Simulation summary

Formula, Symmetry, Functional, Bulk modulus [GPa]
AgPd₉Cr₂, "P4/mmm, no. 123", r2SCAN, 165
HgCN2, P21/c, r2SCAN+rVV10, 44
Sc2AlF9, P-3m1, r2SCAN, 109
Ca2YScS4, P2/m, r2SCAN, 80
NaNpH2Cl8, P-1, r2SCAN+rVV10, 10
AlAu₂Mg₃Y₃, "P-62m, no. 189", r2SCAN, 71
GaInSr₃Si₂, "Imm2, no. 44", r2SCAN, 45
Ni₉Hf₂Sc, "P4/mmm, no. 123", r2SCAN, 185
ordered KTe₀.₅Se₁.₅, "P2₁/c, no. 14", r2SCAN+rVV10, 13
Rb₂Se₅, "P2₁2₁2₁, no. 19", r2SCAN+rVV10, 16
Ga₃Pd₅, "Pbam, no. 55", r2SCAN, 162
Zn₈Sr₃, "Immm, no. 71", r2SCAN, 46